| Crystal | System | Method | Remark | Result |
|---|---|---|---|---|
| dissociation of adsorbed CCNH into adsorbed CCN and H on the Ni/Si-terminated NiSi(111) surface | - | r²SCAN+rVV10//rev-vdW-DF2 | not checked against measurements | reaction energy (each species adsorbed separately) -0.18 eV |
| surface decomposition of CH3CCH* to CH3CC* + H* on the Al termination of Al3Ta(110) | - | RPBE//rev-vdW-DF2 | not checked against measurements | reaction energy (each species adsorbed separately) 0.59 eV |
| Ti(C2H5)Cl3(ads) → Ti(C2H4)Cl3(ads) + H(ads) on Al-terminated γ-TiAl(110) | - | r²SCAN+rVV10//rev-vdW-DF2 | this method puts whole depositions too far uphill; the slab's lower magnetic state isn't used | reaction energy (each species adsorbed separately) 0.09 eV |
| the reaction Nb(CH3)2Cl* → Nb(CH3)Cl* + CH3* on Si-terminated NbSi2(10-12) | - | rev-vdW-DF2 | this method puts whole depositions too far uphill; the surface itself rearranges | reaction energy (each species adsorbed separately) -0.71 eV |
| reaction HCl* + O* → OH* + Cl* on Co(0001) | - | rev-vdW-DF2 | not checked against measurements | reaction energy (each species adsorbed separately) -1.52 eV |
| amorphous SiO2 surface with an OH density of 4.1 nm⁻² | reaction O-H* + Hf(OiPr)4 → O-Hf(OiPr)3* + iPrOH (Hf(OiPr)4 = tetraisopropoxohafnium) at a full inhibitor layer of bis(dimethylamino)dimethylsilane (bound by SiMe2(NMe2)2 + H* → SiC4H12N* + C2H7N; 2.1 per nm²), supercell area of 1.45 nm² | HSE06-D3(BJ)//r²SCAN+rVV10 | not checked against measurements; one patch of a glass that a learned potential made; the separated products may be too high; the slab has a lower form | reaction energy (from the separated reactants to the separated products) -0.26 eV |
| glassy Al2O3 | reaction Al-O + HCl → Al-Cl + H-O of one molecule with one Al-O bond, lowest obtained in a survey of bonds of the same type | r²SCAN on r²SCAN+rVV10 geometries | the same calculation in r2SCAN+rVV10 missed its lab check on reaction energies; a learned potential made the glass; the search is unsure in glasses with a metal; the attacked bond doesn't fully break | reaction energy (from the free gas and the empty glass, negative if favourable) -0.11 eV |
| surface decomposition of CH2NH* to CH2N* + H* on the Si termination of CoSi2(111) | - | r²SCAN+rVV10//rev-vdW-DF2 | not checked against measurements | reaction energy (each species adsorbed separately) 0.13 eV |
| reaction Al(acac)(CH3)* → Al(CH3)* + acac* on Mo(321) | acac: acetylacetonate | r²SCAN+rVV10//rev-vdW-DF2 | this method puts whole depositions too far uphill | reaction energy (each species adsorbed separately) -0.30 eV |
| strained Si(001)-2x1:H (−1.5% in-plane, negative for compression) | reaction H* + H* → H2(g) (recombinative desorption; both atoms leave one Si atom) with both atoms from the first of two neighbouring top atoms that aren't dimerised (SiH-H and SiH-H), surface supercell of 2.29 nm² | RPBE//r²SCAN+rVV10 | not checked against measurements | reaction energy (to the separated products) 1.28 eV; reaction energy (to the adsorbed products, before desorption) 1.31 eV; desorption energy of the gaseous product -0.03 eV |
| the reaction Ta(N(CH3)2)3(NH)* → Ta(N(CH3)2)3* + NH* on N-terminated ε-TaN(10-11) | - | optB88-vdW//rev-vdW-DF2 | this method puts whole depositions too far uphill | reaction energy (each species adsorbed separately) 0.06 eV |
| amorphous HfO2 surface with an OH density of 6.7 nm⁻² | reaction OH* + BuNH2 → C4H10N* + H2O (BuNH2 = butylamine), supercell area of 1.19 nm² | HSE06-D3(BJ)//r²SCAN+rVV10 | not checked against measurements; one patch of a glass that a learned potential made | reaction energy (from the separated reactants to the adsorbed products) -0.46 eV; reaction energy (from the separated reactants to the separated products) 0.40 eV; desorption energy of the gaseous product 0.86 eV |